## TiS3 (101)/Bi2O2Se (101) interface, lattice match 2
r2SCAN+rVV10 with HSE06 band edges results
valence offset (film less substrate): -0.446 eV
conduction offset (film less substrate): -0.308 eV

## Li2Te (111) on top of InP (110)
r2SCAN+rVV10 results
work of separation: 0.456 J/m²
shortest distance across: 2.41 Å
interface dipole: -1.08 eV

## V/CdS (10-10) Schottky junction
DFT-r2SCAN results
interface energy: -0.442 J/m²

## ThOSe (001) on top of SiSe2 (110)
r2SCAN+rVV10 results
work of separation: 0.358 J/m²
shortest distance across: 3.43 Å
interface dipole: 1.06 eV

## Nb2AlC (0001) on top of TiSi2 (001) (Fddd), lattice match 3
r2SCAN+rVV10 results
work of separation: 4.56 J/m²
shortest distance across: 2.51 Å
contact potential: 1.13 eV

## Ca4Bi2O (001)/trigonal La2O3 (0001) interface
r2SCAN+rVV10 with HSE06 band edges results
valence offset (film less substrate): 3.30 eV
conduction offset (film less substrate): -1.05 eV

## monolayer WSe2 on Zr(0001)
r2SCAN+rVV10 results
unrelaxed work of separation: 1.98 J/m²
spacing: 2.04 Å
work function of the contact: 4.32 eV
change of vacuum level on adding the sheet: -0.285 eV

## hexagonal ZnS (10-10) [4H polytype] on top of tetragonal PbTiO3 (100)
r2SCAN+rVV10 results
work of separation: 0.881 J/m²
shortest distance across: 1.99 Å
interface dipole: 1.20 eV